| formula | space group | functional | magnetic moment [μ_B/atom] |
|---|---|---|---|
| InBO3 (indium borate) | R32, no. 155 | optB86b-vdW | 0.00 |